First-principles data

Compound	System	Functional	Remark	Initial-state Ga 1s binding-energy shift (relative to its element's mean in the defect-free film) [eV]	Initial-state Ga 1s binding-energy shift (relative to the same atom without the defect) [eV]
amorphous oxide with a metal composition of In:Ga:Zn = 2:3:1	Ga atom (bonded to 4 O; 2.85 Å from the defect) at an O vacancy holding one H (charge +1; as H on metal; the missing O was bonded to 2 In and 1 Ga; nearest metals Ga at 1.9 Å, In at 1.9 Å, In at 2.5 Å, Ga at 2.9 Å and Zn at 3.0 Å)	r2SCAN meta-GGA	not checked against measurements; a learned potential made the glass; without the cell's charged background, about 0.2 eV higher per unit of positive charge; with the core hole its sign may differ	0.07	0.13
amorphous Ga-Zn-O with Ga:Zn = 1:2	Ga atom (bonded to 4 O; 3.42 Å from the defect) at an O vacancy holding one H (charge +1; as H on metal; the missing O was bonded to 4 Zn; nearest metals Zn at 1.7 Å, Zn at 1.9 Å, Zn at 2.1 Å, Zn at 2.4 Å and Zn at 3.4 Å)	r2SCAN meta-GGA	not checked against measurements; a learned potential made the glass; without the cell's charged background, about 0.2 eV higher per unit of positive charge; with the core hole its sign may differ	0.02	-0.06
amorphous In-Ga-O with In:Ga = 1:2	Ga atom (bonded to 4 O; 3.88 Å from the defect) at interstitial H (charge -1; as a hydroxyl; nearest metals Ga at 2.4 Å, Ga at 2.6 Å, In at 2.7 Å, Ga at 2.9 Å and In at 2.9 Å)	r2SCAN meta-GGA	not checked against measurements; a learned potential made the glass; metals trap two of the electrons, and in HSE06 such forms are almost never as stable as charge +1; includes a lasting rearrangement of the glass; without the cell's charged background, about 0.2 eV higher per unit of positive charge; with the core hole its sign may differ	-0.14	-0.13
amorphous Ga-Zn-O with Ga:Zn = 5:1	Ga atom (bonded to 4 O; 3.74 Å from the defect) at interstitial H (charge -1; as H on metal; nearest metals Zn at 1.7 Å, Ga at 1.7 Å, Ga at 2.6 Å, Ga at 2.6 Å and Ga at 3.3 Å)	r2SCAN meta-GGA	not checked against measurements; a learned potential made the glass; usually not the lowest form at this charge; without the cell's charged background, about 0.2 eV higher per unit of positive charge; with the core hole its sign may differ	0.19	0.04